DFT results

When NbCu4 (I4/m) is calculated with r2SCAN, the volume is 13 Å3/atom.
When GeReSi17N30H11 (P1) is calculated with r2SCAN, the volume is 10 Å3/atom.
We ran HSE06 on GaRuO4 (I41md) and found that its volume is 10 Å3/atom.
We ran r2SCAN+rVV10 on Co2ZrSe3 (R-3m) and found that its net magnetization is 0.0 Bohr magnetons per atom.
We ran r2SCAN on K14(Se3)(PO4)4 (P1) and found that its volume is 18 Å3/atom.
When Ga2Te (P-3m1) is calculated with r2SCAN+rVV10, the volume is 24 Å3/atom.
We ran r2SCAN+U on FeIn2AlO6 (Ibca) and found that its G-modulus is 84 GPa and its elastic modulus is 218 GPa.
We ran HSE06 on CaZnS2 (Cmc21) and found that its calculated smallest valence-to-conduction band separation at the same k-point is 3.70 eV.